Simulation summary

HISS predicts that N_O point defect close to the interface of amorphous HfO2 on amorphous InGaZn4O7 (0.5 Å into the amorphous InGaZn4O7 from interface 1) (remark: one site in one model; a metastable level in HSE06; the defect moves or rebonds away from this site; its depth differs with its charge; the same calculation in HSE06 missed its lab check) has a (+5/+4) charge transition level above the VBM of amorphous InGaZn4O7 of 2.26 eV.
HISS predicts that N on O's site with added H near the interface of amorphous Al2O3 on amorphous InGaZn4O7 (0.3 Å into the amorphous Al2O3 from interface 1) (remark: one site in one model; a metastable level in HSE06; includes a wider rearrangement of the stack; an unsure charge correction; the same calculation in HSE06 missed its lab check) has a (+6/+5) charge transition level above the VBM of amorphous InGaZn4O7 of 1.44 eV, a (+5/+4) charge transition level above the VBM of amorphous InGaZn4O7 of 1.18 eV and a (+4/+3) charge transition level above the VBM of amorphous InGaZn4O7 of 1.13 eV.